First-principles data

Compound	Space group	Method	Theoretical band gap [eV]
Ta5RhPt4	P4/mmm	DFT-HSE06	0.0